Simulation summary

## calcium manganese nickel phosphide CaMnNiP₂ (I4̄m2)
SevenNet-0 (machine-learned potential) results
remark: doubtful: it relaxed to a cell whose proportions differ from the given one's by over 8%
elastic stiffness coefficient c44: 62.69 GPa

## tungsten titanium oxide WTiO₄ (Cmmm), under uniaxial strain of +1% in the [001] direction, other dimensions fixed
GGA-PBE results
DOS within ~0.2 eV of E_F: 0.656 states/eV per atom
E_strained − E_unstrained: 1.292 meV per atom
uniaxial tensile stress (negative in compression): 3.660 GPa